First-principles data

Ag10 Ca1 P2 in No. 139 | r2SCAN | E_f: -0.18 eV/atom